Calculated properties

PBEsol run on IrPdNi₂Si₂Ge₂ (Pm) finished: mean atomic volume = 13.8 A^3/atom